DFT results

r2SCAN+U predicts that molybdenum trioxide (MoO₃) (space group P4bm) has a net spin moment of 0.00 μ_B/atom.
PBEsol predicts that Zr₃Sb(110) surface (space group P4₂/n) has an electron work function of 3.56 eV.
r2SCAN gives Hf₂CaO₅ (space group Cmcm) a mean atomic volume of 14.4 A^3/atom.
r2SCAN predicts that TiTa2Fe2CoAs3 (space group Imm2) has a shear modulus μ of 106 GPa and a modulus of elasticity in tension of 269 GPa.